Calculated properties

crystal & symmetry & theory & remark & net magnetic moment μ [μB/atom] \\
\hline
monoclinic Zr₂TaC₂ & C2/c & r2SCAN & - & 0.00 \\
monoclinic LaLu₃S₆ & P2₁/m & r2SCAN & - & 0.00 \\
monoclinic NaTl₃Th₂Te₆ & C2/m & r2SCAN+rVV10 & - & 0.00 \\
NdSiBO5 & P31 & r2SCAN & 4f moments left out & 0.00 \\
orthorhombic Bi₂O₂S & Pnnm & r2SCAN+rVV10 & - & 0.00 \\
orthorhombic Ca₃Bi₄ & Cmcm & r2SCAN & - & 0.00 \\
rhombohedral Ca₃SiO₅ & - & r2SCAN & - & 0.00 \\
trigonal Bi₂SbTe₃ & P3̄m1 & HSE06+D3 & - & 0.00 \\
Ag2ZnGeTe4 & I-4 & HSE06+D3 & - & 0.00 \\
tetragonal EuIr₄In₂Ge₄ & I4̄2m & r2SCAN & - & 0.00 \\
monoclinic SnTe₅ & P2/m & optB86b-vdW & - & 0.00 \\
rhombohedral Sn₂P₂S₆ & R3̄ & r2SCAN+rVV10 & - & 0.00 \\